DFT results

indium phosphide | a photovoltaic cell's simulation (drift-diffusion, with HSE06's gap and AMSET on r2SCAN's bands) | photovoltaic efficiency η in sunlight: 18.6 % | FF under sunlight: 77 % | short-circuit photocurrent normalised to incident solar power: 339 mA/W | Voc (solar illumination): 0.71 V
Ga4SbAs3 [P-43m, no. 215] | a photovoltaic cell's simulation (drift-diffusion, with HSE06's gap and AMSET on r2SCAN's bands) | photovoltaic efficiency η in sunlight: 4.64 % | FF under sunlight: 53 % | short-circuit photocurrent normalised to incident solar power: 431 mA/W | Voc (solar illumination): 0.20 V
Ti3SnO8 (titanium tin oxide) [P2, no. 3] | a photovoltaic cell's simulation (drift-diffusion, with HSE06's gap and AMSET on r2SCAN+U's bands) | photovoltaic efficiency η in sunlight: 0 %
LiMgAs (lithium magnesium arsenide) [F-43m, no. 216] | a photovoltaic cell's simulation (drift-diffusion, with HSE06's gap and AMSET on r2SCAN's bands) | photovoltaic efficiency η in sunlight: 6.01 % | FF under sunlight: 81 % | short-circuit photocurrent normalised to incident solar power: 70 mA/W | Voc (solar illumination): 1.07 V
rubidium trisulfide [Cmc21, no. 36] | a photovoltaic cell's simulation (drift-diffusion, with HSE06's gap and AMSET on r2SCAN's bands) | photovoltaic efficiency η in sunlight: 4.99 % | FF under sunlight: 69 % | short-circuit photocurrent normalised to incident solar power: 47 mA/W | Voc (solar illumination): 1.54 V
InAgBa2P2F2 [P-4m2, no. 115] | a photovoltaic cell's simulation (drift-diffusion, with HSE06's gap and AMSET on r2SCAN's bands) | photovoltaic efficiency η in sunlight: 5.9 % | FF under sunlight: 58 % | short-circuit photocurrent normalised to incident solar power: 340 mA/W | Voc (solar illumination): 0.30 V
BaCd2P2 (barium cadmium phosphide) [P-3m1, no. 164], light: sun, lifetime: 1, gap: HSE06, bands: semilocal | a photovoltaic cell's simulation (drift-diffusion, with HSE06's gap and AMSET on r2SCAN's bands) | photovoltaic efficiency η in sunlight: 18.1 % | Voc (solar illumination): 0.89 V | short-circuit photocurrent normalised to incident solar power: 253 mA/W | FF under sunlight: 80 %
ternary skutterudite Ge3Ir2S3 | a photovoltaic cell's simulation (drift-diffusion, with HSE06's gap and AMSET on r2SCAN's bands) | photovoltaic efficiency η in sunlight: 10.8 % | FF under sunlight: 77 % | short-circuit photocurrent normalised to incident solar power: 167 mA/W | Voc (solar illumination): 0.83 V
CdAlSbS [Pca21], light: sun, lifetime: 1, gap: G0W0, bands: semilocal | a photovoltaic cell's simulation (drift-diffusion, with G0W0's gap and AMSET on r2SCAN's bands) | photovoltaic efficiency η in sunlight: 14.2 % | Voc (solar illumination): 1.34 V | short-circuit photocurrent normalised to incident solar power: 126 mA/W | FF under sunlight: 84 %
Rh2BaGe4S6 [Pbca, no. 61] | a photovoltaic cell's simulation (drift-diffusion, with HSE06's gap and AMSET on r2SCAN's bands) | photovoltaic efficiency η in sunlight: 13.4 % | FF under sunlight: 85 % | short-circuit photocurrent normalised to incident solar power: 118 mA/W | Voc (solar illumination): 1.34 V
RhSbAs [P21/c, no. 14], light: sun, lifetime: 1, gap: HSE06, bands: semilocal, shift: 0.16 | a photovoltaic cell's simulation (drift-diffusion from r2SCAN+rVV10 and HSE06, with an input set by hand) (remark: with an input set by hand) | photovoltaic efficiency η in sunlight: 2.49 % | Voc (solar illumination): 0.14 V | short-circuit photocurrent normalised to incident solar power: 409 mA/W | FF under sunlight: 44 %
ZnLaPO [P4/nmm, no. 129] | a photovoltaic cell's simulation (drift-diffusion, with HSE06's gap and AMSET on r2SCAN's bands) | photovoltaic efficiency η in sunlight: 3.7 % | FF under sunlight: 68 % | short-circuit photocurrent normalised to incident solar power: 82 mA/W | Voc (solar illumination): 0.67 V
chalcopyrite zinc silicon arsenide | a photovoltaic cell's simulation (drift-diffusion, with HSE06's gap and AMSET on r2SCAN's bands) | photovoltaic efficiency η in sunlight: 6.83 % | FF under sunlight: 79 % | short-circuit photocurrent normalised to incident solar power: 98 mA/W | Voc (solar illumination): 0.89 V
germanium ditelluride [I-42d, no. 122], light: sun, lifetime: 1, gap: G0W0, bands: semilocal | a photovoltaic cell's simulation (drift-diffusion, with G0W0's gap and AMSET on r2SCAN's bands) | photovoltaic efficiency η in sunlight: 2.78 % | Voc (solar illumination): 0.21 V | short-circuit photocurrent normalised to incident solar power: 243 mA/W | FF under sunlight: 53 %
Bi2Ba5Te2S6 [P-3m1, no. 164] | a photovoltaic cell's simulation (drift-diffusion, with HSE06's gap and AMSET on r2SCAN's bands) | photovoltaic efficiency η in sunlight: 0 %
Ge4Se3S [P-1, no. 2], light: sun, lifetime: 1, gap: HSE06, bands: semilocal, electron mobility: 140, shift: 0.24 | a photovoltaic cell's simulation (drift-diffusion from r2SCAN+rVV10 and HSE06, with an input set by hand) (remark: with an input set by hand) | photovoltaic efficiency η in sunlight: 12.2 % | Voc (solar illumination): 0.93 V | short-circuit photocurrent normalised to incident solar power: 166 mA/W | FF under sunlight: 79 %